According to r2SCAN+rVV10, the band of the symmetric Co-O stretch of O bonded to three Co and Mo (mixed with the Mo-O stretch of O bonded to three Co and Mo; one mode per cell) at the reacting site after the step MoOCl4 → MoOCl3* + Cl* on clean Co(0001) (0.8 nm² cell) (remark: such values missed their lab check in r2SCAN+rVV10; the product may have lower forms) has a harmonic wavenumber of 413 cm-1.